Calculated properties

PBEsol on HSE06 geometries gives Ni_{Si} in zinc-blende Si₀.₅Ge₀.₅ (an ordered alloy, charge -2, spin 1, about C3v symmetry, nucleus: Ge with 1 Ni at 2.33 Å and 3 Si at 2.37 Å, 2.33 Å from the atom with the most spin) (remark: not a gapped ground state in this method; rough, as it's sensitive to the k-mesh; the isotropic part lacks core polarization) an isotropic ⁷³Ge hyperfine coupling a of -8.70 MHz and an axial ⁷³Ge hyperfine coupling b (A∥ = a + 2b) of -1.84 MHz.

PBEsol on HSE06 geometries gives Cu_{Ge} in Ge-I (at the measured lattice, charge -2, spin 1/2, about Cs symmetry, nucleus: Ge with 1 Cu at 2.35 Å and 3 Ge at 2.44 to 2.46 Å, with the most spin) (remark: probably depends on the cell's size; sensitive to the k-mesh; the isotropic part lacks core polarization) an isotropic ⁷³Ge hyperfine coupling a of -57.5 MHz and an axial ⁷³Ge hyperfine coupling b (A∥ = a + 2b) of -6.10 MHz.

DD-PBE0 on HSE06 geometries predicts that the As_{Ge}–N_{O} pair in tetragonal GeO₂ (charge +1, spin 1/2, about Cs symmetry, nucleus: Ge with 5 O at 1.85 to 1.94 Å and 1 N at 1.93 Å, 1.93 Å from the atom with the most spin) (remark: the isotropic part lacks core polarization) has an isotropic ⁷³Ge hyperfine coupling a of 16.9 MHz and an axial ⁷³Ge hyperfine coupling b (A∥ = a + 2b) of 0.48 MHz.